Calculations on 1/2[1$\bar{1}$0](111) slip in aluminium antimonide (AlSb) in F$\bar{4}$3m (on the shuffle plane, hole density n$_h$ = 10×10²⁰ /cm³ (free carriers)) with r²SCAN yield a magnitude of the slip vector of 4.368 Å.
With r²SCAN, we obtain for 1/6[11$\bar{2}$](111) slip in elemental silicon (Si) in Fd$\bar{3}$m (glide set, 2% biaxial tensile strain in the slip plane) a magnitude of the slip vector of 2.267 Å.
With r²SCAN, we obtain for 1/2[1$\bar{1}$0](110) slip in zinc telluride (ZnTe) in F$\bar{4}$3m a magnitude of the slip vector of 4.324 Å.
Calculations on 1/3[$\bar{1}$2$\bar{1}$0](10$\bar{1}$0) slip in indium(III) nitride (InN) in P6$_3$mc (interplanar spacing at the slip plane 2.01 Å, 3% compressive strain normal to the slip plane, work against the constant normal stress included) with r²SCAN yield a magnitude of the slip vector of 3.548 Å.